Within HISS, Ta2Mn3Si (P63/mmc) is found to have a magnetization M of 1.04 μB/atom.
A (001) thin film of Cr2Rh5 (film thickness ca. 10 Å, Miller–Bravais indices {11-23} in the hexagonal parent, Ni substitution at the outermost Rh positions) was studied in DFT-PBEsol, where its magnetization M equals 0.20 μB/atom.
Within PBEsol+SOC, VCo3Ni4 (I4/mmm) is found to have a magnetization M of 0.61 μB/atom.
Within r2SCAN+rVV10, Ru2Co (11-20) (P-6m2) (thickness t = 5.3 Å) (remark: doubtful) is found to have a magnetization M of 1.02 μB/atom.
Within PBEsol+SOC, the (0001) surface of Fe4CoAl2 (R-3m) (5.8 Å film) is found to have a magnetization M of 1.26 μB/atom.
Within DFT-PBEsol, a (001) film of MoRu6 (about 12 Å thick ({210} on the underlying cubic axes), with Fe for the outermost Ru) is found to have a magnetization M of 0.32 μB/atom.
Within DFT-r2SCAN, TiCoNiGa (110) (F-43m) (thickness t = 6.1 Å) is found to have a magnetization M of 0.18 μB/atom.
Within DFT-HSE06, InMnI3 (001) (C2/m) (thickness t = 10.6 Å) (remark: not the ground state) is found to have a magnetization M of 1.00 μB/atom.
Within DFT-HSE06, Y3Co2Ni (110) (P4/mmm) (thickness t = 9.4 Å) is found to have a magnetization M of 0.27 μB/atom.
Within DFT-r2SCAN, MoBiF6 (10-10) (R-3) (thickness t = 4.9 Å) is found to have a magnetization M of 0.38 μB/atom.
MnCo4 (110) (I4/m) (thickness t = 7.7 Å) was studied in DFT-HSE06, where its magnetization M equals 2.37 μB/atom.
Within DFT-PBEsol, Nb2MnSi2 (100) (P4/mbm) (thickness t = 6.3 Å) (remark: not the ground state) is found to have a magnetization M of 0.25 μB/atom.
Cd2CuP2O8 (001) (P-1) (thickness t = 19.5 Å) was studied in DFT-PBEsol, where its magnetization M equals 0.08 μB/atom.
Within r2SCAN+D3(BJ), Zr2VTe6 (C2/m) is found to have a magnetization M of 0.19 μB/atom.
Within optB86b-vdW, a (100) thin film of Ti2In5 (ca. 10 Å thick, outermost indium exchanged for cadmium) is found to have a magnetization M of 0.20 μB/atom.
Within DFT (LDA), Fe3Pt2Ni (P4/mmm) is found to have a magnetization M of 1.60 μB/atom.
Within rSCAN, Zr3MoVRuSi3 (Pm) is found to have a magnetization M of 0.28 μB/atom.
Within DFT-PBEsol, the (11-20) surface of PtFeO2 (R-3m) (4.2 Å film) is found to have a magnetization M of 0.68 μB/atom.
The (001) surface of Cu4MnSe4 (I-42m) (5.6 Å film) was studied in BLYP, where its magnetization M equals 0.33 μB/atom.
inverse trirutile Cr2WO6 (100) (thickness t = 4.6 Å) was studied in DFT-HSE06 (remark: not the ground state), where its magnetization M equals 0.67 μB/atom.
Within HSE03, a two-dimensional crystal of VSn4Se10 (C2/m) (number of layers: 1) is found to have a magnetization M of 0.09 μB/atom.
A two-dimensional crystal of MgV2Cl6 (C2/m) (number of layers: 1) was studied in rVV10 (remark: not the ground state), where its magnetization M equals 0.67 μB/atom.
Within DFT-HSE06, CaCrMoO6 (Cm) is found to have a magnetization M of 0.22 μB/atom.
La3FeAu (010) (C2/m) (thickness t = 3.8 Å) was studied in DFT-r2SCAN, where its magnetization M equals 0.04 μB/atom.